HSE06 on r2SCAN geometries run on amorphous indium gallium zinc oxide with an atomic ratio of In:Ga:Zn = 4:1:1, O atom (bonded to 2 In and 1 Ga; to 3 In and 1 Ga without the defect; 2.66 Å from the defect) at an O vacancy with one H 3.6 Å away (charge -1; as H on metal; the missing O was bonded to 2 In, 1 Ga and 1 Zn; the metals nearest to the vacant site are Zn at 1.8 Å, In at 1.8 Å, Zn at 2.5 Å, In at 2.7 Å and In at 3.5 Å) (remark: such values missed their lab check; a learned potential made the glass; it may ionize in a larger cell; metals trap two of the electrons, and in HSE06 such forms are almost never as stable as charge +1) finished: ¹⁷O C_Q = 3.84 MHz
r2SCAN run on amorphous Ga2O3 (a-Ga2O3), O atom (bonded to 3 Ga; 3.64 Å from the defect) (the higher in shift of 2 such) at an O vacancy holding two H (charge +2; as one H on metal and a hydroxyl; the missing O was bonded to 3 Ga; nearest metals Ga at 1.9 Å, Ga at 2.3 Å, Ga at 2.5 Å, Ga at 2.7 Å and Ga at 2.9 Å) (remark: not checked against measurements; a learned potential made the glass; without the cell's charged background, about 0.2 eV higher per unit of positive charge; with the core hole its sign may differ) finished: O 1s binding energy shift in the initial-state approximation, relative to the O mean in the pristine film = 0.07 eV, initial-state O 1s core-level binding energy shift relative to the same atom in the defect-free structure = 0.19 eV
RPBE run on V at the Σ5 (310)[001] symmetric tilt grain boundary in bcc Mo, one solute atom per 0.78 nm² (remark: only its sign in r2SCAN was checked against measurements) finished: Rice-Wang ΔW_sep per solute, most favorable free-surface site on either side of the fracture (< 0 embrittling) = -0.07 eV
rev-vdW-DF2 run on activated complex for nitrogen diffusion into the (210) face of TiSi terminated by silicon and titanium, axes b < c < a, the most weakly bound atom of an adsorbed layer of 10.3 N atoms/nm² (10 per cell), with the others left on the surface, between its most stable site up to 2.15 Å deep and that 2.15 to 4.3 Å deep (remark: the layer reconstructs the surface, and other reconstructions may be lower) finished: N vib. freq. (fixed host, lower of 2 modes ⊥ to path) = 534 cm^-1, ν_⊥(N) (higher of two modes perpendicular to the path, fixed host) = 650 cm^-1
r2SCAN ΔSCF on r2SCAN+rVV10 geometries run on hydroxylated (-111) surface of monoclinic HfO2 with 2.3 terminal and 2.3 bridging OH groups per nm², O atom (in HOZn; bonded to H and Zn, and to Hf of the surface) of the adsorbed product of the step O-ZnEt* + H2O → O-Zn(OH)* + C2H6 (earlier: ZnEt2 binds at O-H and loses Et as C2H6), surface coverage 0.76 nm⁻² (remark: its lab check passed, but had no case like this; the product may have lower forms) finished: O 1s core-level binding energy (CLBE, from the surface's pre-adsorption vacuum level, aligned to one measured peak) = 536.82 eV, E_B(O 1s) − E_B(substrate O 1s) = 1.61 eV, initial-state contribution to the O 1s core-level shift relative to the substrate peak = 0.51 eV, O 1s final-state shift vs. the substrate line = 1.10 eV
r2SCAN molecular dynamics run on ordered In0.5Ga0.5As, recoiling In atom, ZB with CuAu ordering, 4 As nearest neighbours, 144-atom cell, 0 K, PKA direction ~3° off [100], 56° off the nearest-neighbour bond, straight-line miss distance 1.9 Å at the As atom 4.5 Å ahead, single run at 18.8 eV finished: recoil atom displacement after 74.69 fs = 3.52 Å, recoil atom displacement after 113.37 fs = 4.15 Å, recoil atom displacement after 165.99 fs = 4.08 Å, recoil atom displacement after 249.26 fs = 4.00 Å, recoil atom displacement after 376.76 fs = 3.90 Å, recoil atom displacement after 556.76 fs = 4.66 Å
transition-state theory on HSE06//r2SCAN+rVV10 run on a single Y adatom on monolayer WS2 (remark: the same calculation in r2SCAN+rVV10 missed its lab check on barriers; the prefactor is assumed, and may be tenfold off) finished: jump rate per path along the easiest diffusion direction at 25 °C = 3300 s⁻¹, jump rate per path along the easiest diffusion direction at 100 °C = 300000 s⁻¹, jump rate per path along the easiest diffusion direction at 250 °C = 5.6e+07 s⁻¹, jump rate per path along the easiest diffusion direction at 400 °C = 1.1e+09 s⁻¹
PBEsol run on α-cristobalite SiO2(101) surface with 4.9 single silanol groups per nm², band of the wag of CH2 bonded to C and Mo (mixed with the rock of CH3 bonded to C; one mode per cell) at the reacting site after the step O-MoCl4* + AlEt3 → O-MoEtCl3* + AlEt2Cl (earlier: MoCl5 binds at O-H and loses Cl as HCl), 1.6 nm² supercell (remark: such values missed their lab check in r2SCAN+rVV10; another conformer than in r2SCAN+rVV10; the product may have lower forms) finished: harmonic wavenumber = 1116 cm^-1
rev-vdW-DF2 run on amorphous InGaZnO4 with 6.9 OH/nm², band of the Si-Cl stretch of Cl bonded to Si (mixed with the skeletal bend at Si bonded to Cl, two O and Si; the lower in wavenumber of 2 such; one mode per cell) at the reacting site after the step O-H* + O-Si(SiCl3)Cl2* → (O)2Si(SiCl3)Cl* + HCl (earlier: Si2Cl6 binds at O-H and loses Cl as HCl; SiCl3 = trichlorosilyl), 1.2 nm² supercell (remark: one small patch, and a learned potential made the glass; the product may have lower forms) finished: average length of the stretching bonds = 2.127 Å
HSE06 on r2SCAN+rVV10 geometries run on gallium-doped ZrO2 in the polar Pca2_1 phase, Ga on 6.25% of cation sites with compensating V_O on 1.56% of O sites, on a (111) polar-phase template at +1% epitaxial strain, in its own energetically favored orientation, one Zr30Ga2O63 quasirandom configuration (remark: not checked against measurements) finished: ΔE vs. polar Pca21 film = 0.0 meV per formula unit
r2SCAN+rVV10 run on anatase TiO2(001) ALD starting surface with 4.7 terminal hydroxyls (OH) per nm², reaction O-Ti(NMe2)3* → O-Ti(NMe2)(NMeCH2)* + HNMe2 (hydrogen transfer between ligands; following O-H* + Ti(NMe2)4 → O-Ti(NMe2)3* + HNMe2; the grafted Ti is bonded to one O of the surface), surface cell area 1.28 nm² (remark: the starting surface has a lower form) finished: ΔZPE‡ = -0.11 eV, ZPE(separated products) − ZPE(initial state) = -0.06 eV
HSE06 run on tetragonal strontium titanate in I4/mcm, #140, Rh at the Ti position, charge +1, spin 1, about C1 symmetry, nucleus: O with 1 Rh at 1.95 Å, 1 Ti at 2.02 Å and 3 Sr at 2.69 to 2.77 Å, 1.95 Å from the atom with the most spin, mean of 2 alike (remark: some of the distortion may be the host's own) finished: ¹⁷O HFC principal value A_ii (lowest in magnitude) = 2.45 MHz, ¹⁷O principal hyperfine coupling constant (middle by magnitude) = 4.44 MHz, ¹⁷O A-tensor eigenvalue of largest magnitude = -12.4 MHz, core-polarisation term of the isotropic ¹⁷O HFCC = 2.95 MHz
rev-vdW-DF2 run on Cl adatom on Rh(111) precovered with 9.9 AlCl per nm², 1.01 nm² surface supercell (remark: the layer rearranges into a higher form than its reference, and a lower one may exist) finished: smallest bond length between Cl of the adsorbate and Rh of the surface = 2.41 Å
HISS run on Si2N2O in Cmc21, Sb on Si's site, net spin 0 μB at charge +1 and 1 μB at charge 0 (remark: such barriers missed their lab check, and real ones can be far lower) finished: ΔE_b for hole capture, q = 0 (classical, from potential energy curves along the configuration coordinate) = 0.76 eV, Marcus-theory energy barrier to hole capture, initial charge 0 = 0.46 eV
PBEsol run on WC-type tantalum nitride, defect pair of As at the N position and a N monovacancy, at the energy minimum of the migration path (remark: a doubtful electronic state; not checked against measurements) finished: local moment of the impurity atom = 0.0 Bohr magnetons, defect-induced magnetic moment change ΔM = 0.0 Bohr magnetons
harmonic transition-state theory on RPBE//rev-vdW-DF2 run on the reaction SiH2I2* → SiH2I* + I* on Si-terminated TaSi2(10-12) precovered with 3.9 N(CH3)2 per nm², 1.53 nm² cell (remark: the layer rearranges into a higher form than its reference, and a lower one may exist; any barrier to entering the layer is left out; only an estimate, as no saddle converged) finished: log10 of the reactive sticking probability at 300 °C, assuming no blocking by the layer = -27.7
r2SCAN run on In-Ga-O in the amorphous phase (In:Ga at. ratio 2:1), H atom (of a hydroxyl; nearest O at 0.967 and 2.36 Å; its O has Ga at 2.18 Å (which has 6 O), In at 2.22 Å (5 O), In at 2.45 Å (6 O)) at an O vacancy holding two H (charge +2; as one H on metal and a hydroxyl; the missing O was bonded to 2 In and 1 Ga; nearest metals Ga at 1.9 Å, In at 2.2 Å, In at 2.2 Å, In at 3.4 Å and In at 3.7 Å) (remark: such values missed their lab check, which had only other elements; a learned potential made the glass) finished: ²H quadrupole coupling constant C_Q = 0.302 MHz, η_Q = 0.01
ωB97M-V/SMD//B3LYP-D4 run on breaking of the Mo-O bond in a cluster model of MoO3, MoO2(OH)-OMoO2OH, on reaction with HF in the aqueous phase, no added explicit water, 1 mol L⁻¹ etchant, pathway initiated by coordination of the incoming group at the metal (remark: this method missed its lab check; the metal has fewer neighbors than in many solids, so may react far more easily than its film; the metal may hold too few waters; ωB97M-V's barriers on metals are below measured ones; forms with a further bridge, which can be much lower, were left out) finished: gas-phase electronic contribution to ΔG‡ at 25 °C = -14.8 kJ mol⁻¹, continuum solvation contribution to ΔG‡ at 25 °C = 22.2 kJ mol⁻¹, zero-point correction to the Gibbs free energy barrier at 25 °C = 0.0 kJ mol⁻¹, ΔH_therm contribution to ΔG‡(25 °C) = -3.9 kJ mol⁻¹, −TΔS contribution to ΔG‡ at 25 °C = 38.2 kJ mol⁻¹
r2SCAN+rVV10 with HSE06 band edges run on BiSbTe3 in P2/m, Si on Bi's site, an ordered alloy, in the growth that favours it most, with chemical potentials relative to the elements of -0.42 eV for Si and -0.67 eV for Bi (remark: an unsure finite-size correction; not checked against measurements) finished: energy of formation for net charge +1 with the electron chemical potential at the VBM = 1.03 eV, energy of formation for net charge -1 with the electron chemical potential at the VBM = 1.16 eV, formation energy with the Fermi level at midgap = 0.85 eV
r2SCAN+rVV10 run on β-Si3N4(0001) with 6.0 NH2 and 6.0 NH per nm², loss peak (mostly the antisymmetric N-H stretch of weakly hydrogen-bonded NH2 bonded to Si) in the infrared difference spectrum (after less before, reacting groups only, field normal to the surface, 20 cm-1 line width) of the step N-H* + HfI4 → N-HfI3* + HI, 1.5 nm² cell (remark: such values missed their lab check in r2SCAN+rVV10; the product may have lower forms) finished: harmonic wavenumber = 3600 cm^-1
HSE06 run on m-HfO2(001)/a-SiO2 heterostructure, added Y atom (bonded to 7 O at 2.06 to 2.74 Å; 1.0 Å into the monoclinic HfO2 from the interface) at Y on Hf's site (charge +1; 1.0 Å into the monoclinic HfO2 from the interface) in a stack (remark: one small model of the interface) finished: ground-state IAO charge of Y = 1.31 e
HSE06 run on V_N carrying 2 extra H atoms near the Si2N2O/Si(001) heterointerface, 0.2 Å deep in Si, measured from interface 1 (remark: one site in one model; not checked against measurements) finished: binding energy (positive if bound) relative to 2 separate atoms of interstitial H 4.5 Å into the amorphous Si2N2O (Fermi level at the CBM of Si) = -0.27 eV
LDA run on tetragonal (P42/nmc) Hf0.5Zr0.5O2 with Sr on 6.25% of the cation sites and Ta on 12.5% of the cation sites, stress-free, one quasi-random Hf13Zr13Ta4Sr2O64 cell (remark: not checked against measurements; the tetragonal cell is distorted, and is tetragonal only on average) finished: orientationally averaged ε_∞ = 5.43
LAK on r2SCAN geometries run on amorphous Ga-Zn oxide (Ga:Zn = 1:5), O atom (bonded to 4 Zn; 3.91 Å from the defect) at an O vacancy holding one H (charge -1; as H on metal; the missing O was bonded to 1 Ga and 3 Zn; nearest metals Ga at 1.6 Å, Zn at 1.8 Å, Zn at 2.1 Å, Zn at 2.7 Å and Ga at 3.2 Å) (remark: such values missed their lab check; a learned potential made the glass; metals trap two of the electrons, and in HSE06 such forms are almost never as stable as charge +1) finished: ¹⁷O C_Q = -2.08 MHz
PBEsol ΔSCF on r2SCAN+rVV10 geometries run on clean Pt(111) surface, O atom (in C5MoO5; bonded to C; O-C 1.13 Å) of reacted Mo(CO)6 (split into C5MoO5 (on Pt) and CO (on Pt)), surface coverage 0.94 nm⁻² (remark: its lab check passed, but had no case like this; other products may be lower; a charge-transfer final state, so the main line may lie higher) finished: O 1s core-level binding energy (CLBE, Fermi-level reference, aligned to one measured peak) = 532.62 eV
HISS run on silicon, defect pair of substitutional Al and substitutional B, N↑ − N↓ equivalent to 1 μB at q = -1 and 0 μB at q = -2 (remark: the pair isn't bound at some charges; this method missed its lab check) finished: trap level E_t − E_v (-2/-1) = 0.65 eV, trap depth E_c − E_t (-2/-1) = 0.77 eV
G0W0@ωB97X-D3(BJ)//ωB97X-D3(BJ) run on gaseous PdO, name: palladium monoxide (remark: not checked against measurements) finished: electron binding energy of occupied level 1, numbered downward from the highest with degenerate levels taken together = 8.7 eV, electron binding energy of occupied level 2, numbered downward from the highest with degenerate levels taken together = 9.3 eV, electron binding energy of occupied level 3, numbered downward from the highest with degenerate levels taken together = 9.5 eV, electron binding energy of occupied level 4, numbered downward from the highest with degenerate levels taken together = 10.1 eV, electron binding energy of occupied level 5, numbered downward from the highest with degenerate levels taken together = 10.7 eV, electron binding energy of occupied level 6, numbered downward from the highest with degenerate levels taken together = 10.8 eV
RPBE//rev-vdW-DF2 run on reaction Al(CH3CH(CH2)CH3)3* → Al(CH3CH(CH2)CH3)2* + CH3CH(CH2)CH3* on Al/Ni-terminated NiAl(110) precovered with 1.8 dmap per nm², 1.64 nm² cell, dmap: 1-dimethylamino-2-propoxide (remark: the layer rearranges into a higher form than its reference, and a lower one may exist; the search may have missed a lower arrangement of the layer; the reactant is unbound in this method, so this means little) finished: forward barrier E_a,fwd, referenced to the adsorbed reactant = 2.26 eV
HSE06 run on gallium nitride, defect pair of S at the N position and a N monovacancy, lowest-energy structure taken separately for each charge (remark: the pair may not be bound; not checked against measurements) finished: lowest principal value of the defect elastic dipole, q = +2, Fermi energy at the valence-band maximum (expansion positive) = 13.4 eV, elastic dipole P_mid (intermediate eigenvalue, positive for outward expansion of the crystal), charge +2, E_F = VBM = 15.7 eV, elastic dipole tensor, max. principal value (q = +2, E_F at VBM, > 0 for expansion) = 18.3 eV
RPBE on rescaled r2SCAN geometries run on VAl3 in I4/mmm, cleavage on the (110) plane, D022 structure, cut between atomic planes 1.32 Å apart, with Al outermost on one side and V and Al on the other (remark: not checked against measurements) finished: Griffith work of fracture after relaxation in a 1×1 in-plane cell (both fracture surfaces together) = 3.42 J/m2, unrelaxed work of separation (both surfaces combined) = 3.60 J/m2, rigid-block cohesive strength estimated at the separation of maximum traction in r2SCAN = 25.4 GPa
HSE06 on r2SCAN geometries run on In-Zn-O in the amorphous phase (In:Zn at. ratio 1:1), Zn atom (bonded to 4 O; 3.89 Å from the defect) at an O vacancy (charge +2; the missing O was bonded to 2 In and 2 Zn; nearest metals Zn at 2.1 Å, Zn at 2.2 Å, In at 2.3 Å, In at 2.8 Å and In at 3.3 Å) (remark: such values missed their lab check; a learned potential made the glass) finished: ⁶⁷Zn quadrupole coupling constant (C_Q) = 27.4 MHz
r2SCAN-D4//ωB97X-D3(BJ) run on intermediate of the gas-phase ligand exchange Mo((CH3)3CN)2(N(CH3)2)2 + AlH3 → MoH((CH3)3CN)2(N(CH3)2) + AlH2(N(CH3)2), singlet state, after bond formation but before bond cleavage (remark: not checked against measurements) finished: enthalpy relative to the separated reactants at 298 K = -148.3 kJ mol⁻¹